First-principles data

## Mg3Hf2ZrN6 (space group C2/m)
PBEsol results
bulk modulus B: 194 GPa

## tetragonal calcium iridium phosphide (CaIrP) (space group I4₁md, tetragonal)
PBEsol results
bulk modulus B: 124 GPa

## monoclinic Ta-Nb-Cr-Mo compound TaNbCr₂Mo₈ (space group C2/m, monoclinic)
r²SCAN results
bulk modulus B: 252 GPa

## rhombohedral Pt-Ag compound PtAg₃ (space group R3̄m, rhombohedral)
EAM (force field) results
bulk modulus B: 128 GPa

## Co4Ni2Al9 (space group R3)
MEAM (force field) results
bulk modulus B: 121 GPa

## LaFeAl2O6 (space group R3)
PET-OMat-S (machine-learned potential) results
remark: not the ground state
bulk modulus B: 174 GPa

## monoclinic Te₃SeO₈ (space group C2, monoclinic)
PBEsol results
bulk modulus B: 39 GPa

## rhombohedral magnesium cadmium mercury telluride (MgCdHg₂Te₄) (space group R3m, rhombohedral)
PBEsol results
bulk modulus B: 40 GPa

## cubic V-W-Cr compound VWCr₂ (space group Fm3̄m, cubic)
MACE-MPA-0 (machine-learned potential) results
bulk modulus B: 321 GPa

## monoclinic SnSi₈C (space group Cm, monoclinic)
PBEsol results
bulk modulus B: 95 GPa

## monoclinic Ag-Pd-Au-Sn compound Ag₃PdAu₂Sn₈ (space group Pm, monoclinic)
PET-MAD-S 1.6 (machine-learned potential) results
bulk modulus B: 67 GPa

## tetragonal BaAlSiF (space group P4/nmm, tetragonal)
SevenNet-l3i5 (machine-learned potential) results
bulk modulus B: 49 GPa

## hexagonal barium palladium germanide (BaPd₂Ge) (space group P6₃/mmc, hexagonal)
PET-OMat-S (machine-learned potential) results
bulk modulus B: 55 GPa

## orthorhombic aluminum indium nitride (AlIn₃N₄) (space group Amm2, orthorhombic)
PBEsol results
bulk modulus B: 136 GPa

## tetragonal strontium calcium sulfide (Sr₄CaS₅) (space group I4/mmm, tetragonal)
PBEsol results
bulk modulus B: 55 GPa

## orthorhombic Li-Zn-Sn compound Li₆Zn₅Sn (space group Immm, orthorhombic)
PBEsol results
bulk modulus B: 39 GPa

## orthorhombic Au-Cu compound AuCu₄ (space group Immm, orthorhombic)
EAM (force field) results
bulk modulus B: 187 GPa

## orthorhombic Ti-Ru compound Ti₃Ru (space group Immm, orthorhombic)
PET-OMAD-S (machine-learned potential) results
bulk modulus B: 140 GPa

## cubic Sc-Co-Ga compound Sc₂CoGa (space group Fm3̄m, cubic)
MACE-MPA-0 (machine-learned potential) results
remark: not the ground state
bulk modulus B: 94 GPa

## VCo4Ga3 (space group I4/mmm)
r²SCAN results
bulk modulus B: 196 GPa

## monoclinic lanthanum scandium lutetium sulfide (LaSc₃Lu₄S₁₂) (space group Pm, monoclinic)
PET-OMAD-S (machine-learned potential) results
bulk modulus B: 63 GPa

## orthorhombic Cu-Au-In compound Cu₇AuIn (space group Imm2, orthorhombic)
PET-MAD-S 1.6 (machine-learned potential) results
bulk modulus B: 122 GPa

## tetragonal germanium disulphide (space group I4̄2d, tetragonal)
r²SCAN results
bulk modulus B: 24 GPa
measured: GeS2 (amorphous): bulk modulus 13.5 GPa

## Sr4AgAu3Bi4 (space group P-43m)
SevenNet-l3i5 (machine-learned potential) results
bulk modulus B: 45 GPa